Sc<sub>4</sub>In<sub>2</sub>O<sub>9</sub> in #165, O vacancy, 6f site at (0.31, 0, 0.25) | r2SCAN with HSE06 band edges | (1-/2-) level relative to the valence band maximum 4.98 eV | (1-/2-) level's depth below the conduction band minimum 0.44 eV
diamond (carbon), Pt substitutional | r2SCAN with HSE06 band edges | (2+/1+) level relative to the valence band maximum 1.39 eV | (2+/1+) level's depth below the conduction band minimum 3.92 eV | (1+/0) level relative to the valence band maximum 2.64 eV | (1+/0) level's depth below the conduction band minimum 2.66 eV | (0/1-) level relative to the valence band maximum 4.02 eV | (0/1-) level's depth below the conduction band minimum 1.28 eV